Formula, Symmetry, System, Method, Remark, Result
acetylacetone (enol) adsorbed on a free monolayer of WS2, -, "adsorbed as the whole molecule, 0.72 per square nanometre", r2SCAN+rVV10, not checked against measurements, ΔE_ads (negative means binding) -0.54 eV
reactant complex of the gas-phase ligand exchange Ir(acac)(CO)2 + AlCl3 → IrCl(CO)2 + Al(acac)Cl2, -, singlet; acac: acetylacetonate, PBE0-D3(BJ)//ωB97X-D3(BJ), not checked against measurements, "H(298 K) − ΣH(free reactants, 298 K) -102.3 kJ/mol"
monoclinic Al7BN8, "Cm, no. 8", "Ru replacing B (Ru_B), alloy with ordered site occupancies", DD-RSH-CAM, -, luminescence band width at room temperature for capture of a hole by the defect with charge -1 0.61 eV
"gallium zinc oxide (amorphous, 2 Ga per 1 Zn)", -, "O atom (neighbours Zn at 1.88 Å (which has 4 O), Zn at 1.91 Å (4 O), Zn at 1.95 Å (5 O); 2.32 Å from the defect) at an O vacancy (charge 0; the missing O was bonded to 2 Ga and 2 Zn; nearest metals Ga at 1.4 Å, Ga at 1.6 Å, Zn at 2.1 Å, Zn at 2.6 Å and Ga at 3.4 Å)", r2SCAN, not checked against measurements; a learned potential made the glass; with the core hole its sign may differ, initial-state ΔBE(O 1s) vs. the O mean in the defect-free film -0.97 eV; initial-state chemical shift of the O 1s XPS binding energy from the same atom's defect-free value -0.34 eV
amorphous Al2O3 with 7.2 OH per nm², -, "reaction EtSH → SEt* + H* (by S-H scission; EtSH = ethanethiol), 1.11 nm² cell", optB88-vdW//r2SCAN+rVV10, r2SCAN+rVV10 missed its lab check on barriers; one patch of a glass that a learned potential made; the slab has a lower form, energy barrier with respect to the adsorbed state 0.69 eV; E_TS − E(separated reactants) -0.21 eV
clean GaN(10-10) slab, -, "C atom (bonded to 3 H and C) of intact adsorbed EtOH, adsorption density 1.01 nm⁻²", r2SCAN ΔSCF on r2SCAN+rVV10 geometries, "not checked against measurements; at best metastable, as a reacted form is lower", core-level C 1s binding-energy shift (relative to C bonded to 3 H and C in gaseous EtOH) -0.68 eV; initial-state part of the C 1s shift (relative to C bonded to 3 H and C in gaseous EtOH) 0.71 eV; final-state (screening) part of the C 1s shift (relative to C bonded to 3 H and C in gaseous EtOH) -1.39 eV
aqueous-phase conversion of [Ga(H2O)6]³⁺ to [Ga(C6H4O2)(H2O)4]⁺ by uptake of C6H4O2²⁻ and loss of 2 H2O, -, "ligand, in any protonation state: catecholate", PBE0-D3(BJ)/SMD//B3LYP-D4 with no outer waters, the same calculation in ωB97M-V/SMD missed its lab check; the method's mean absolute error on like measurements is 8.8 log units, log₁₀ K_bind (25 °C) 43.1
amorphous Si3N4 slab terminated by NH2 (4.3 nm⁻²) and NH (4.3 nm⁻²), -, "Hf atom (bonded to 4 I, and to 2 N of the surface) of intact adsorbed HfI4, adsorption density 0.86 nm⁻²", PBEsol ΔSCF on r2SCAN+rVV10 geometries, "its lab check passed, but had no case like this; one small patch, and a learned potential made the glass; the surface is metastable, as it has a lower form; its calibration, in a metal, may not carry over; at best metastable, as a reacted form is lower; less sure, as electrons probably drifted into a level that the hole pulls down; less sure for a transition metal in a compound", BE(Hf 4f7/2) relative to E_vac of the surface prior to adsorption (single-line experimental calibration) 20.52 eV
cubic MgO, "Fm-3m, no. 225", "oxygen divacancy (Va_O–Va_O), lowest-energy configuration for each charge state", r2SCAN, not checked against measurements, trap level E_t − E_v (+/0) 3.36 eV; pressure coefficient of ε(+1/0) − E_V -3 meV/GPa; rate of change with pressure of E_C − E_T for the (+1/0) level 65 meV/GPa
amorphous Ta2O5 with 4.7 OH per nm², -, "tricarbonyl(trimethylenemethane)ruthenium adsorbed on a full inhibitor layer of acetylacetone (enol) (bound by Hacac + OH* → C5H7O2* + H2O; 3.1 per nm²), less one molecule per cell,, 1.27 nm² cell", optB88-vdW//r2SCAN+rVV10, not checked against measurements; one patch of a glass that a learned potential made; the slab has a lower form, "adsorption energy of the intact molecule, negative when bound -1.08 eV"
gaseous IrF5, -, name: iridium pentafluoride, ωB97X-D3(BJ), -, Hirshfeld charge of the iridium atom 0.84 e; minimum Hirshfeld charge on a single F atom -0.23 e; highest Hirshfeld charge on any F atom -0.10 e; Hirshfeld N_α − N_β for the Ir atom 1.31; minimum F atomic spin population (Hirshfeld) 0.08; maximum Hirshfeld atomic spin population for F 0.21
gaseous WS3⁻, -, "doublet, anion of: tungsten trisulfide", ωB97X-D3(BJ), -, E_ZPE 0.121 eV